Crystal	System	Functional	Remark	Core-level C 1s binding-energy shift (relative to the same site in the perfect crystal) [eV]	Core-level C 1s binding-energy shift (relative to the mean over C's sites in the perfect crystal) [eV]	Final-state (screening) part of the C 1s shift (relative to the same site in the perfect crystal) [eV]
4H-SiC	Be_{Si}–Ga_{Si} complex, 4H polytype, charge -1, on the Si site with 4 C at 1.89 to 1.90 Å, atom: C with 2 Si at 1.83 Å, 1 Be at 1.84 Å and 1 Ga at 2.06 Å, 1.8 Å from the defect	r²SCAN ΔSCF	such values missed their lab check; the ground state's spin is unsure; less sure, as charge may have moved towards the hole	-1.23	-1.21	-0.91